Formula	Space group	Case	Method	Remark	Result
zinc oxide	-	Li_Zn-Na_Zn complex, charge -1, spin 1/2, about C1 symmetry, nucleus: Zn with 4 O at 1.95 to 1.99 Å, 4.7 Å from the atom with the most spin	PBEsol on HSE06 geometries	-	⁶⁷Zn electric quadrupole coupling e²qQ/h -5.29 MHz; spin-up minus spin-down electron count in the atom's Voronoi cell 0.009 electrons
reaction Hf(NH3)(Cp)* → Hf(Cp)* + NH3* on Hf/N-terminated HfN(100)	-	-	harmonic transition-state theory on optB88-vdW//rev-vdW-DF2	the same calculation in rev-vdW-DF2 missed its lab check on barriers; only an estimate, as no saddle converged	base-10 logarithm of the forward reaction rate constant in s⁻¹ at 200 °C 9.2; base-10 logarithm of the forward reaction rate constant in s⁻¹ at 300 °C 10.0; base-10 logarithm of the forward reaction rate constant in s⁻¹ at 400 °C 10.5; log10 of the site-normalized backward rate constant in s⁻¹ at unit coverages, 300 °C 7.3
clean RuAl(110) surface	-	ordered monolayer of the alkyne C14H26 (R-C≡CH → RCC* + ½ H2, R = dodecyl)	r²SCAN+rVV10 on rev-vdW-DF2 geometries	not checked against measurements; r2SCAN+rVV10's magnetism here may be an artefact; a small difference, which magnifies errors	ΔE per added molecule (3.19 → 3.99 molecules/nm², ΔE < 0 favorable) -3.9 eV; ΔE per added molecule (3.99 → 5.32 molecules/nm², ΔE < 0 favorable) -2.3 eV
the aqueous equilibrium [Ru(C6H5N3)(H2O)5]³⁺ + C6H5N3 ⇌ [Ru(C6H5N3)2(H2O)4]³⁺ + H2O	-	ligand, in any protonation state: benzotriazole	ωB97M-V/SMD//B3LYP-D4 with 12 explicit outer waters	this method missed its lab check; the method's mean absolute error on like measurements is 2.5 log units; a structure keeps a stray imaginary mode	log10 of the complex formation constant at 25 °C 6.9; standard-state reaction Gibbs free energy (25 °C) -39.2 kJ mol⁻¹
amorphous In-Zn oxide (In:Zn = 1:5)	-	O atom (bonded to 1 In and 3 Zn at 1.91 to 2.18 Å), defect-free, quenched sample 4	LAK on r²SCAN geometries	such values missed their lab check; a learned potential made the glass	oxygen-17 quadrupolar coupling C_Q 1.89 MHz
near-interfacial nitrogen vacancy in the Si2N2O/Si(001) system	-	0.4 Å into the amorphous Si2N2O from interface 1, at a site bonded to 3 Si	HISS	one site in one model; a metastable level in HSE06; the same calculation in HSE06 missed its lab check	energy of the 0/-1 charge transition level above the valence-band maximum of silicon 1.31 eV
reaction of the TiO2 model cluster Ti(OH)3-OTi(OH)3 with two molecules of HF in water that breaks the Ti–O bond	-	3 further explicit waters, etchant at 1 mol/L, its parts already together, a path on which the metal first binds the new group	ωB97M-V/C-PCM//B3LYP-D4	this method missed its lab check; the change with temperature is unreliable; the metal has fewer neighbors than in many solids, so may react far more easily than its film; the metal may hold too few waters; ωB97M-V's barriers on metals are below measured ones; forms with a further bridge, which can be much lower, were left out	log10 of the per-bond transition state theory rate in s⁻¹ at 80 °C with 1 M preformed etchant complex 3.9
amorphous phase of In-Ga-Zn-O with 2:1:2 cation stoichiometry	-	O atom (bonded to 1 In and 3 Zn; 3.81 Å from the defect) at two interstitial H from a split H2 (charge 0; as one H on metal and a hydroxyl; the metals nearest to either H are In at 1.9 Å, Zn at 2.4 Å, Zn at 2.4 Å, Zn at 2.5 Å and Zn at 2.5 Å)	r2SCAN	such values missed their lab check; a learned potential made the glass	oxygen-17 quadrupolar coupling C_Q 1.11 MHz; asymmetry ηQ of the quadrupole coupling tensor 0.73
gaseous SiF(NH2)2	-	name: diamidofluorosilicon	binary-encounter-Bethe (BEB) theory on G0W0 levels//ωB97X-D3(BJ)	not checked against measurements	electron-impact ionization rate constant (Maxwellian EEDF, Te = 2 eV) 3.2e-16 m³/s; electron-impact ionization rate constant (Maxwellian EEDF, Te = 3 eV) 2.2e-15 m³/s; electron-impact ionization rate constant (Maxwellian EEDF, Te = 5 eV) 1.3e-14 m³/s; electron-impact ionization rate constant (Maxwellian EEDF, Te = 10 eV) 6.4e-14 m³/s
the product complex of the gas-phase protolysis Sc(Me-amd)Cp2 + HCl → Sc(Me-amd)CpCl + CpH	-	singlet; Me-amd: N,N'-dimethylacetamidinate	ωB97M-V//ωB97X-D3(BJ)	not checked against measurements	ΔH_298 with respect to the isolated reactants -58.1 kJ mol⁻¹
sapphire (alumina)	-	Cr_Al, charge +2, spin 1/2, about C1 symmetry, nucleus: Al with 6 O at 1.84 to 1.95 Å, 3.3 Å from the atom with the most spin	DD-PBE0 on HSE06 geometries	-	aluminum-27 nuclear quadrupole coupling eQV_zz/h 3.10 MHz; spin-up minus spin-down electron count in the atom's Voronoi cell 0.003 electrons
Pt(111) surface with a 1/4 ML (2×2) oxygen overlayer in fcc hollow sites	-	C atom (in C5H4N; bonded to H and 2 C; 3.1 Å above the adsorbate-free surface's top heavy atom; one of 2 alike) of reacted pyridine (split into C5H4N (on O and Pt) and H (on Pt)), coverage 0.94 per nm²	RPBE ΔSCF on r²SCAN+rVV10 geometries	its lab check passed, but had no case like this; other products may be lower	C 1s core-level binding energy (CLBE, Fermi-level reference, aligned to one measured peak) 283.87 eV
bare Ti(0001)	-	C atom (in C4MoO4; bonded to O and Mo) of reacted Mo(CO)6 (split into C4MoO4 (on Ti), C (on Ti), O (on Ti) and CO (on Ti)), coverage 0.84 per nm²	r²SCAN ΔSCF on r²SCAN+rVV10 geometries	not checked against measurements; other products may be lower	C 1s core-level shift (work function of the adsorbate-free surface added) with respect to C bound to O and Mo in gaseous molybdenum hexacarbonyl -3.38 eV; initial-state part of the C 1s shift (relative to C bonded to O and Mo in gaseous hexacarbonylmolybdenum, after adding the adsorbate-free surface's work function) -0.63 eV; final-state (screening) part of the C 1s shift (relative to C bonded to O and Mo in gaseous hexacarbonylmolybdenum, after adding the adsorbate-free surface's work function) -2.75 eV
pristine β-Si3N4(0001)	-	C atom (bonded to 3 H and C; one of 2 alike) of intact adsorbed AlMe2(OiPr), coverage 0.67 per nm²	r²SCAN+rVV10	the surface is metastable, as it has a lower form; at best metastable, as a reacted form is lower	interatomic distance between bonded C and H atoms 1.09 Å; internuclear distance of the carbon-carbon bond 1.51 Å; z coordinate relative to the highest non-hydrogen atom of the slab without adsorbate 3.0 Å
a free-standing (100) film of 6 cation layers cut from polar orthorhombic (Pca21) HfO2	-	polar axis c, 1×2 cell, bare, doped with 1 Ta for Hf and 1 N for O per 51 Å² cell, dopants in the second cation layer	one-shot HSE06 on r²SCAN+rVV10 orbitals and geometries	the same calculation in r2SCAN+rVV10 missed its lab check; the doped film is only metastable; the doped film is only metastable with the dopants in the middle	E_seg, energy with the dopant at the segregated site minus that with it at the film center -0.163 eV per Ta
HfZrO4	Pc	C on O's site next to Ti on Hf's site, polar orthorhombic phase, Hf and Zr in alternate (001) planes, charge +1, spin 1/2, on the O site with 2 Hf and 1 Zr at a mean 2.11 Å, about C1 symmetry, nucleus: Ti with 6 O at 1.96 to 2.33 Å and 1 C at 2.02 Å, part of the defect, 2.02 Å from the atom with the most spin	PBEsol on HSE06 geometries	this charge is never the stable one	spin-up minus spin-down electron count in the atom's Voronoi cell -0.022 electrons
Tl substituting for Au at the Σ9 (221)[1-10] symmetric tilt grain boundary in fcc Au	-	one Tl atom per 0.51 nm² of boundary, pulled along its normal at 0 K with the lateral lattice held, 76-site bicrystal 5.8 Å across at its narrowest with boundaries 13 Å apart	r2SCAN	a rearranged structure's, as it gave way in part first, so it may depend much on the loading steps	average lateral stress at the peak of the normal stress, tension taken as positive 9.0 GPa; shear stress τ on the boundary plane at maximum σn 0.1 GPa
amorphous In-Zn-O with In:Zn = 1:3	-	O atom (bonded to 4 Zn; 3.44 Å from the defect) at an O vacancy (charge +2; the missing O was bonded to 4 Zn; nearest metals Zn at 2.2 Å, Zn at 2.4 Å, Zn at 2.5 Å, Zn at 2.8 Å and Zn at 3.5 Å)	HSE06 on r²SCAN geometries	such values missed their lab check; a learned potential made the glass	oxygen-17 quadrupolar coupling C_Q -1.49 MHz
interstitial Ni in amorphous Zn2SiO4	-	charge +2, Fermi level at mid-gap, mean over cells' lowest sites	r²SCAN+rVV10 on r²SCAN geometries	not checked against measurements; a learned potential made the glass	insertion energy relative to bulk Ni -0.24 eV; solution energy relative to a free nickel atom -5.09 eV
short-circuited Au(001)/PbZr0.5Ti0.5O3(001)/Au(001) capacitor with a tetragonal P4mm film	-	17 cation planes thick, ending in PbO, ordered alloy, fcc Au strained to fit the film, abrupt single-domain model	r²SCAN+rVV10	the same calculation in HSE06 missed its lab check	Φn (P pointing away from the interface) 2.21 eV; Schottky barrier for electrons ΦBn (P toward the contact) 1.04 eV; hole Schottky barrier height with polarization pointing away from the interface 0.62 eV; hole SBH at the interface on the head side of the polarization vector 1.78 eV
amorphous In-Ga-Zn oxide (In:Ga:Zn = 2:1:3)	-	In atom (bonded to 5 O; 3.53 Å from the defect) at an O vacancy (charge 0; the missing O was bonded to 1 Ga and 2 Zn; nearest metals Ga at 1.4 Å, Zn at 1.5 Å, Zn at 2.1 Å, Zn at 3.1 Å and In at 3.5 Å)	r2SCAN	not checked against measurements; a learned potential made the glass; with the core hole its sign may differ	initial-state In 1s core-level shift (CLS) from the mean In binding energy in the defect-free film 0.05 eV; initial-state In 1s core-level binding energy shift relative to the same atom in the defect-free structure -0.02 eV
interstitial Ag in amorphous Al3O3N	-	charge -1, mean over cells' lowest sites	r2SCAN	this method missed its lab check; a learned potential made the glass	shortest interatomic distance from Ag 2.33 Å
NbAl3	I4/mmm	D022 structure, in shear on (010) along [100], other stresses relaxed	r2SCAN	not checked against measurements	γ_eng at τ_peak 26.3 %
reaction Ru(CO)4* → Ru(CO)3* + CO* on Ru/Si-terminated CsCl-type RuSi(110) precovered with 6.2 CH3 per nm²	-	0.97 nm² cell	harmonic transition-state theory on optB88-vdW//rev-vdW-DF2	the same calculation in rev-vdW-DF2 missed its lab check on clean surfaces' barriers; the surface itself rearranges; an adsorbed state may be short-lived; the layer rearranges into a higher form than its reference, and a lower one may exist; no saddle, as the path falls straight to the products; may be too fast, as any rise to the separated fragments isn't counted	base-10 logarithm of the forward reaction rate constant in s⁻¹ at 200 °C 13.0; base-10 logarithm of the forward reaction rate constant in s⁻¹ at 300 °C 13.1; base-10 logarithm of the forward reaction rate constant in s⁻¹ at 400 °C 13.1